Computed values

amorphous SiO2 surface with an OH density of 4.1 nm⁻², reaction O-[C5H13O2Si]* + Ru(EtCp)(dmpd) → O-Ru(EtCp)* + [C5H13O2Si]dmpd (Ru(EtCp)(dmpd) = (2,4-dimethylpentadienyl)(ethylcyclopentadienyl)ruthenium) at a full inhibitor layer of trimethoxy(propyl)silane (bound by Si(nPr)(OMe)3 + H* → SiC5H13O2* + CH4O; 2.8 per nm²), less one molecule per cell,, lateral cell area 1.45 nm², under 10 Pa of gas
functional: transition-state theory on optB88-vdW//r²SCAN+rVV10
remark: not checked against measurements; a higher saddle may lie on the way; from a constrained structure, not a true saddle; one patch of a glass that a learned potential made; the slab has a lower form; with estimated vibrations
log10 of the rate constant of the reaction from the adsorbed state in s⁻¹ (250 °C): -16.1

bare TiN(100) surface, reaction toluidine → C7H8N* + H* (by C-H scission, with the H going to the surface's N; toluidine = p-toluidine), lateral cell area 1.16 nm², under 10 Pa of gas
functional: transition-state theory on optB88-vdW//r²SCAN+rVV10
remark: r2SCAN+rVV10 missed its lab check on sticking probabilities; with estimated vibrations
log10 of the rate constant of the reaction from the adsorbed state in s⁻¹ (250 °C): 1.3

Cl-capped silicon (100)-(2×1) surface, one Cl on each atom of the dimers, reaction PH3 → PH2* + H* (opening one of the surface's Si-Si bonds), lateral cell area 1.18 nm², under 10 Pa of gas
functional: transition-state theory on HSE06-D3(BJ)//r²SCAN+rVV10
remark: r2SCAN+rVV10 missed its lab check on sticking probabilities; with estimated vibrations
log10 of the rate constant of the reaction from the adsorbed state in s⁻¹ (250 °C): -6.4

non-crystalline Si3N4 with 4.3 surface NH2 and 4.3 surface NH per square nanometer, reaction Mo(CO)6 → Mo(CO)5* + CO at a full inhibitor layer of HCOOH (bound by HCOOH + NH2* → CHO2* + NH3; 4.3 per nm²), lateral cell area 1.16 nm², under 10 Pa of gas
functional: transition-state theory on HSE06-D3(BJ)//r²SCAN+rVV10
remark: not checked against measurements; an unconfirmed saddle; its edge-sharing tetrahedra may be unusually reactive; one patch of a glass that a learned potential made; the slab has a lower form; with estimated vibrations
log10 of the rate constant of the reaction from the adsorbed state in s⁻¹ (250 °C): -0.3

amorphous TiO2 surface with an OH density of 4.1 nm⁻², reaction O-[C4H12NSi]* + MoCl5 → O-MoCl4* + [C4H12NSi]Cl* at a full inhibitor layer of bis(dimethylamino)dimethylsilane (bound by SiMe2(NMe2)2 + H* → SiC4H12N* + C2H7N; 2.0 per nm²), less one molecule per cell,, lateral cell area 1.46 nm², under 10 Pa of gas
functional: transition-state theory on optB88-vdW//r²SCAN+rVV10
remark: not checked against measurements; an unconfirmed saddle; one patch of a glass that a learned potential made; with estimated vibrations
log10 of the rate constant of the reaction from the adsorbed state in s⁻¹ (400 °C): 0.5

bare Ru(0001) surface, reaction [C4H9S]* + HfCp2Cl2 → Cl* + [C4H9S]Hf(C5H5)2Cl (HfCp2Cl2 = dichlorobis(cyclopentadienyl)hafnium) at a full inhibitor layer of butanethiol (bound by BuSH → C4H9S* + ½ H2; 5.7 per nm²), lateral cell area 1.57 nm², under 10 Pa of gas
functional: transition-state theory on optB88-vdW//r²SCAN+rVV10
remark: not checked against measurements; from a constrained structure, not a true saddle; with estimated vibrations
log10 of the rate constant of the reaction from the adsorbed state in s⁻¹ (250 °C): -62.2

amorphous HfO2 surface with an OH density of 6.7 nm⁻², reaction [C6H5S]* + HfCp(NMe2)3 → NMe2* + [C6H5S]Hf(C5H5)(NMe2)2 (HfCp(NMe2)3 = (cyclopentadienyl)tris(dimethylamido)hafnium) at a full inhibitor layer of benzenethiol (bound by PhSH + OH* → C6H5S* + H2O; 4.2 per nm²), lateral cell area 1.19 nm², under 10 Pa of gas
functional: transition-state theory on rev-vdW-DF2//r²SCAN+rVV10
remark: not checked against measurements; a higher saddle may lie on the way; from a constrained structure, not a true saddle; one patch of a glass that a learned potential made; with estimated vibrations
log10 of the rate constant of the reaction from the adsorbed state in s⁻¹ (250 °C): -26.6

amorphous InGaZnO4 surface with an OH density of 6.9 nm⁻², reaction [C4H9S]* + HfCl4 → Cl* + [C4H9S]HfCl3 at a full inhibitor layer of butanethiol (bound by BuSH + OH* → C4H9S* + H2O; 5.2 per nm²), less one molecule per cell,, lateral cell area 1.16 nm², under 10 Pa of gas
functional: transition-state theory on HSE06-D3(BJ)//r²SCAN+rVV10
remark: not checked against measurements; from a constrained structure, not a true saddle; one patch of a glass that a learned potential made; the products lie above the transition state; the slab has a lower form; the top may be a constrained point on the way into the layer; with estimated vibrations
log10 of the rate constant of the reaction from the adsorbed state in s⁻¹ (250 °C): 5.8

bare W(110) surface, reaction Ru(tmm)(CO)3 → Ru(CO)3* + tmm* (Ru(tmm)(CO)3 = tricarbonyl(trimethylenemethane)ruthenium), lateral cell area 1.13 nm², under 10 Pa of gas
functional: transition-state theory on optB88-vdW//r²SCAN+rVV10
remark: r2SCAN+rVV10 missed its lab check on sticking probabilities; a higher saddle may lie on the way; the adsorbed molecule has a nearly broken bond; with estimated vibrations
log10 of the rate constant of the reaction from the adsorbed state in s⁻¹ (250 °C): 5.0

Co native oxide surface model: wurtzite CoO(0001), 5.7 OH/nm², all bridging, reaction O-H* + HfCp(OMe)3 → O-Hf(OMe)3* + CpH (HfCp(OMe)3 = (cyclopentadienyl)trimethoxohafnium), lateral cell area 1.40 nm², under 10 Pa of gas
functional: transition-state theory on HSE06-D3(BJ)//r²SCAN+rVV10
remark: r2SCAN+rVV10 missed its lab check on sticking probabilities; includes a rearrangement of the surface; other bonds change too; with estimated vibrations
log10 of the rate constant of the reaction from the adsorbed state in s⁻¹ (250 °C): 10.0

native copper oxide modeled as Cu2O(100) with 5.6 bridging OH nm⁻², reaction [C4H10O3P]* + Ru(tmm)(CO)3 → [C4H10O3P]Ru(tmm)(CO)2* + CO (Ru(tmm)(CO)3 = tricarbonyl(trimethylenemethane)ruthenium) at a full inhibitor layer of butylphosphonic acid (bound by BuPO3H2 + OH* → PC4H10O3* + H2O; 5.6 per nm²), less one molecule per cell,, lateral cell area 1.43 nm², under 10 Pa of gas
functional: transition-state theory on HSE06-D3(BJ)//r²SCAN+rVV10
remark: not checked against measurements; from a constrained structure, not a true saddle; other bonds change too; the reference layer relaxed to a lower form; with estimated vibrations
log10 of the rate constant of the reaction from the adsorbed state in s⁻¹ (250 °C): -34.0

bare Cu(111) surface, reaction [C2H5O]* + RuCp2 → C5H5* + [C2H5O]Ru(C5H5) (RuCp2 = bis(cyclopentadienyl)ruthenium) at a full inhibitor layer of ethanol (bound by EtOH → C2H5O* + ½ H2; 4.7 per nm²), less one molecule per cell,, lateral cell area 1.48 nm², under 10 Pa of gas
functional: transition-state theory on optB88-vdW//r²SCAN+rVV10
remark: not checked against measurements; a lower path may exist; an inhibitor lifts off the surface, over an unknown barrier; from a constrained structure, not a true saddle; the true top may be higher; with estimated vibrations
log10 of the rate constant of the reaction from the adsorbed state in s⁻¹ (250 °C): -12.6

bare Mo(110) surface, reaction [C6H5O]* + MoCl5 → Cl* + [C6H5O]MoCl4* at a full inhibitor layer of phenol (bound by phenol → C6H5O* + ½ H2; 2.6 per nm²), lateral cell area 1.54 nm², under 10 Pa of gas
functional: transition-state theory on optB88-vdW//r²SCAN+rVV10
remark: not checked against measurements; each molecule is taken to wait as the bound ion; the adsorbed precursor is ionized, so this holds only at about one per cell; with estimated vibrations
log10 of the rate constant of the reaction from the adsorbed state in s⁻¹ (400 °C): 4.8

amorphous Al2O3 surface with an OH density of 7.2 nm⁻², reaction Mo(CO)6 → Mo(CO)5* + CO at a full inhibitor layer of CF3COOH (bound by CF3COOH + OH* → C2O2F3* + H2O; 3.6 per nm²), less one molecule per cell,, lateral cell area 1.11 nm², under 10 Pa of gas
functional: transition-state theory on HSE06-D3(BJ)//r²SCAN+rVV10
remark: not checked against measurements; one patch of a glass that a learned potential made; the slab has a lower form; with estimated vibrations
log10 of the rate constant of the reaction from the adsorbed state in s⁻¹ (250 °C): -3.3

hydroxylated monoclinic ZrO2(-111) with 4.5 bridging OH nm⁻², reaction [C4H8O]H* + Ru(EtCp)2 → [C4H8O]Ru(EtCp)* + EtCpH (Ru(EtCp)2 = bis(ethylcyclopentadienyl)ruthenium) at a full inhibitor layer of butanal (bound by butanal + H* → C4H9O*; 3.0 per nm²), less one molecule per cell,, lateral cell area 1.33 nm², under 10 Pa of gas
functional: transition-state theory on rev-vdW-DF2//r²SCAN+rVV10
remark: not checked against measurements; an unconfirmed saddle; with estimated vibrations
log10 of the rate constant of the reaction from the adsorbed state in s⁻¹ (250 °C): -12.1

amorphous WO3 with 4.1 OH per nm² (a model of tungsten's native oxide), reaction [C2H3O2]* + MoO2Cl2 → Cl* + [C2H3O2]MoO2Cl at a full inhibitor layer of acetic acid (bound by AcOH + OH* → C2H3O2* + H2O; 3.4 per nm²), 1.46 nm² cell, gas at 10 Pa
functional: transition-state theory on HSE06-D3(BJ)//r²SCAN+rVV10
remark: not checked against measurements; one patch of a glass that a learned potential made; with estimated vibrations
log10 of the rate constant of the reaction from the adsorbed state in s⁻¹ (400 °C): -4.1